Simulation summary

We ran MACE-MPA-0 (machine-learned potential) on ordered AlAs0.5Sb0.5 (Pmn21) (ε_[010] = -3%, uniaxial) and found that its strain energy is 6.221 meV atom⁻¹ and its σ_uniaxial (tensile > 0) is -2.540 GPa.

We ran PET-OMat-S (machine-learned potential) on YbNi2SiGe (I4mm) ([100]–[001] shear strain: +2.25%) and found that its strain energy is 1.598 meV atom⁻¹ and its shear component of the stress tensor is 1.472 GPa.

When ordered PbSi0.5Ge1.5 (Cm) (ε_[001] = +3.6%, uniaxial) is calculated with PET-OMat-S (machine-learned potential), the strain energy is 5.337 meV atom⁻¹ and the σ_uniaxial (tensile > 0) is 1.640 GPa.

When anti-Ruddlesden-Popper Ca4Sb2O (-3% equibiaxial strain in (001)) is calculated with DFT (PBEsol), the strain energy is 19.04 meV atom⁻¹ and the direction-averaged in-plane stress σ_ip (positive for tension) is -4.261 GPa.

When Sr2H2ClBr (P4mm) ([110]–[001] shear strain: +6.75%) is calculated with AM05, the strain energy is 6.965 meV atom⁻¹ and the shear component of the stress tensor is 1.625 GPa.

When ZrPtSe4 (P2/m) (ε_[100] = -1.5%, uniaxial) is calculated with PBE+D3(BJ), the strain energy is 0.648 meV atom⁻¹ and the σ_uniaxial (tensile > 0) is -0.598 GPa.

We ran DFT (PBE) on ordered In0.5Ga0.25Al0.25Sb (Fmm2) (-0.75% equibiaxial strain in (001)) and found that its strain energy is 0.636 meV atom⁻¹ and its direction-averaged in-plane stress σ_ip (positive for tension) is -0.429 GPa.

When SrCaNi4As4 (C2/m) (+2% uniaxial strain along [100]) is calculated with SevenNet-0 (machine-learned potential), the strain energy is 1.353 meV atom⁻¹ and the σ_uniaxial (tensile > 0) is 1.169 GPa.

When Co2PtNi (Cmmm) (ε_[001] = -2.25%, uniaxial) is calculated with PET-OMat-S (machine-learned potential), the strain energy is 6.378 meV atom⁻¹ and the σ_uniaxial (tensile > 0) is -7.769 GPa.

When Pb5S3Se2 (R-3m) (+1.5% biaxial strain in the (0001) plane) is calculated with DFT (PBEsol), the strain energy is 2.864 meV atom⁻¹ and the direction-averaged in-plane stress σ_ip (positive for tension) is 1.151 GPa.

We ran DFT (PBEsol) on In4AsN3 (P-43m) (+1.5% uniaxial strain along [001]) and found that its strain energy is 0.806 meV atom⁻¹ and its σ_uniaxial (tensile > 0) is 1.056 GPa.

When an atomically thin sheet of HfTaSn2S8 (ε_biax = -1.5% in plane) is calculated with PET-OMat-S (machine-learned potential), the strain energy is 4.580 meV atom⁻¹ and the average in-plane stress σ_2D (+ tensile, − compressive) is -1.280 N/m.

When ordered Ta0.5Nb0.5VO5 (Pm) (-0.5% equibiaxial strain in (100)) is calculated with DFT (PBE), the strain energy is 0.398 meV atom⁻¹ and the direction-averaged in-plane stress σ_ip (positive for tension) is -0.450 GPa.

When Y2ScGaAlN5 (Cm) (ε_[100] = -0.75%, uniaxial) is calculated with DFT (PBEsol), the strain energy is 0.593 meV atom⁻¹ and the σ_uniaxial (tensile > 0) is -1.987 GPa.

We ran PET-OMat-S (machine-learned potential) on Rb2SrPbBr6 (P21/c) (-2.4% uniaxial strain along [100]) and found that its strain energy is 1.672 meV atom⁻¹ and its σ_uniaxial (tensile > 0) is -0.553 GPa.

When FeRu (Pm-3m) (-1% equibiaxial strain in (001)) is calculated with CHGNet 0.3.0 (machine-learned potential), the strain energy is -0.197 meV atom⁻¹ and the direction-averaged in-plane stress σ_ip (positive for tension) is 0.198 GPa.